Calculated properties

Crystal & Symmetry & Case & Functional & Work function φ [eV] \\
\hline
Sr-Mg-Ga compound SrMgGa3 & I-4m2 & (101) facet, outermost layer half a layer of Sr, subsurface Ga & r²SCAN & 3.1 \\
ZrTi3Sb4 & R3 & (01-12) surface, ending in half a plane of Sb over Sb and TiSb & r²SCAN & 4.5 \\
La3Y4S8 (lanthanum yttrium sulfide) & C2/m & (20-1) facet, outermost layer LaY3S4, subsurface La2YS4 & r²SCAN & 2.2 \\
C15 ZrMo2(110) surface & - & outermost layer half a layer of Mo, subsurface ZrMo & r²SCAN & 4.0 \\
Ca2Fe2Ge2C(100) surface & C2/m & outermost layer Ge, subsurface Fe & r²SCAN & 4.5 \\
epsilon-diiron nitride(0001) surface & P-31m & outermost layer half a layer of N, subsurface 3 Fe & r²SCAN & 5.2 \\
Ti6In2O (titanium indium oxide) & C2/m & (001) facet, outermost layer half a layer of O, subsurface Ti3In & r²SCAN & 4.3 \\
Fe-Ga compound Fe5Ga & Cmmm & (010) facet, outermost layer FeGa, subsurface Fe & r²SCAN & 4.6 \\
AgCu2SbTe4(101) surface & I-42m & outermost layer half a layer of Ag, subsurface Te & r2SCAN+rVV10 & 4.7 \\
chalcopyrite TlCuS2(001) surface & I-42d & outermost layer 2 S, subsurface TlCu & r²SCAN & 5.5 \\
Heusler Fe2VSn(111) surface & - & outermost layer Fe, subsurface V & r²SCAN & 3.8 \\
Nb3S5 & P1 & (1-13) surface, ending in 2 S (out of 5 S) over NbS5 & r²SCAN & 4.1 \\
La-Ni-Al compound La5Ni2Al3 & Cmcm & (110) facet, outermost layer La, subsurface La2Al & r²SCAN & 2.5 \\
Sc8Te3 & C2/m & (001) surface, ending in 2 Sc over Te & r²SCAN & 3.4 \\
Ba4InIr3O12 (barium indium iridium oxide) & C2/m & (001) facet, outermost layer In, subsurface O & r²SCAN & 4.9 \\
Sr2IrPd3Sn4 & P-4m2 & (100) surface, ending in SrPd2Sn2 over SrIrPdSn2 & r²SCAN & 3.8 \\
Ge3SbSe6(10-1) surface & P21/m & outermost layer Se, subsurface Ge & r2SCAN+rVV10 & 5.0 \\
CaCo2As2 (calcium cobalt arsenide) & I4/mmm & (103) facet, outermost layer Co, subsurface As & r²SCAN & 4.0 \\
SmPdP (samarium palladium phosphide) & P63/mmc & (10-12) facet, outermost layer PdP, subsurface 2 Sm & r²SCAN & 3.3 \\
CoNiSi4 (cobalt nickel silicide) & R-3m & (10-11) facet, outermost layer half a layer of Ni, subsurface Si & r²SCAN & 4.5 \\
Mg23Al30 & R-3 & (10-11) surface, ending in Al over Mg & r²SCAN & 3.9 \\
Ca4Rh3H12 & Im-3m & (110) surface, ending in 2 H over Ca2RhH2 & r²SCAN & 3.2 \\
Cu2ZnGeTeS3 & Cm & (20-1) surface, ending in Cu2TeS over Zn & r²SCAN & 5.2 \\
LaNiO3 (lanthanum nickel oxide) & Pnma & (010) facet, outermost layer O, subsurface Ni & r²SCAN & 6.4 \\